Calculated properties

amorphous Ga-Zn oxide (Ga:Zn = 5:1), O atom (bonded to 2 Ga and 1 Zn at 1.85 to 2.12 Å), defect-free, quenched sample 1
functional: r2SCAN with semicore states
remark: such values missed their lab check; a learned potential made the glass
oxygen-17 quadrupolar coupling C_Q: 5.68 MHz

InGaZnO4 in No. 10, W-vacancy pair (WIn–VGa), Ga and Zn ordered in rows, charge +1, spin 1/2, on the In site with 6 O at a mean 2.19 Å, about C1 symmetry, nucleus: O with 2 Ga at 1.88 to 1.91 Å and 1 Zn at 2.00 Å, 2.59 Å from the atom with the most spin
functional: HSE06
remark: not fully relaxed
spin-up minus spin-down p occupation in the atom's PAW sphere: 0.032 electrons